DFT results

polar Pca2₁ phase of Hf0.25Zr0.75O2 with 3.12 cat.% Ge, stress-free, one quasi-random Zr24Hf7GeO64 cell, single domain, axis 1 the long one and 3 along the polarization as counted from fluorite; r2SCAN meta-GGA (remark: not checked against measurements); elastic tensor component C44: 84 GPa; elastic tensor component C55: 74 GPa; elastic tensor component C66: 113 GPa
the reaction CH3CHCH* → CH2CHCH* + H* on Si-terminated PtSi(011) (axes b < a < c); rev-vdW-DF2 (remark: not checked against measurements); ΔrE for separately adsorbed species: -0.65 eV